Q: What does the study of doping limits (r2SCAN, against HSE06's band edges) give for rhombohedral InGaO₃ (R3m)?
A: The n-type doping limit below the conduction band minimum is -1.74 eV and the EF − EV at the p-type doping limit is 1.14 eV.

Task: estimate the DFT-r2SCAN result for tetragonal La₁₀Al₂N₅ (P4/mmm).
Answer: volume 24.4 Å³/atom

Q: What does DFT-r2SCAN give for Bi6MoO12 (R-3)?
A: The net magnetization is 0.00 Bohr magnetons per atom.

Task: estimate the DFT-r2SCAN result for the (331) facet of cubic Pd₂CuAl (Fm3̄m).
Answer: γ_surf 1.68 J m-2

Q: What does DFT-r2SCAN give for triclinic SnSbF₇ (P1̄)?
A: The volume is 14.5 Å³/atom.

Q: What does DFT-r2SCAN give for the (151) facet of orthorhombic Th₅Be₄Ga₂Ge₂Si₃ (Cmcm)?
A: The γ_surf is 1.33 J m-2.

Task: estimate the DFT-r2SCAN result for the (120) facet of orthorhombic Mg₃ZnS₄ (Pmn2₁).
Answer: γ_surf 0.58 J m-2

Q: What does DFT-HSE06 give for InAsO4 (I-4)?
A: The volume is 19.8 Å³/atom.